Computed values

Calculations on H diffusion along the Σ11 (332)[1-10] symmetric tilt grain boundary in bcc Mo with RPBE (remark: the same calculation in r2SCAN missed its lab check) yield an interstitial H migration energy along [1-10] of 0.71 eV and an interstitial H migration energy along [11-3] of 0.24 eV.
Calculations on H interface diffusion at the Cu(111) ∥ Ti(0001) CSL interface (coincidence lattice with 4:3 surface cells, θ = 30°, ε(Ti) = -0.6%, -0.6%) with r²SCAN (remark: this method missed its lab check; an idealized interface; the defect probably lies lower away from the interface) yield an interstitial H migration energy along [-101] of 0.38 eV and an interstitial H migration energy along [1-21] of 0.38 eV.
With r²SCAN, we obtain for diffusion of H along the Ru(0001)–TiN(111) coincidence boundary, TiN being N-terminated (16:13 coincidence cell, rotation angle 13.9°, TiN strained by 0.3% and 0.3%) (remark: this method missed its lab check; an idealized interface) an interstitial H migration energy along [2-1-10] of 0.67 eV and an interstitial H migration energy along [01-10] of 0.67 eV.
With RPBE, we obtain for H diffusion along the coincidence interface of Ru(0001) with Al-terminated α-Al2O3(0001) (matched at 3:1 surface cells, rotated by 30°, Al2O3 strained by -1.6% and -1.6%) (remark: the same calculation in r2SCAN missed its lab check; an idealized interface; some host atoms leave their sites in the lowest form; the cell's two interfaces act on each other across the thin layer) an interstitial H migration energy along [2-1-10] of 0.43 eV and an interstitial H migration energy along [01-10] of 0.43 eV.
With r²SCAN, we obtain for H diffusion along the coincidence interface of Cu(111) with Ta-terminated trigonal Ta2N(0001) (13:9 coincidence cell, rotation angle 13.9°, Ta<sub>2</sub>N strained by -1.2% and -1.2%) (remark: this method missed its lab check; an idealized interface) an interstitial H migration energy along [-101] of 0.55 eV and an interstitial H migration energy along [1-21] of 0.55 eV.